{"formula": "C13H10N4O", "sg": "No. 2", "xc": "r2SCAN+rVV10", "theoretical band-gap energy [eV]": 3.18}
{"formula": "Na2SrPuO4", "sg": "No. 10", "xc": "HSE06", "theoretical band-gap energy [eV]": 3.34}
{"formula": "TbTi2Ga4", "sg": "No. 139", "xc": "r2SCAN", "remark": "4f levels left out", "theoretical band-gap energy [eV]": 0.00}
{"formula": "Y3Rh9Sn3Ge2", "sg": "No. 189", "xc": "r2SCAN", "theoretical band-gap energy [eV]": 0.00}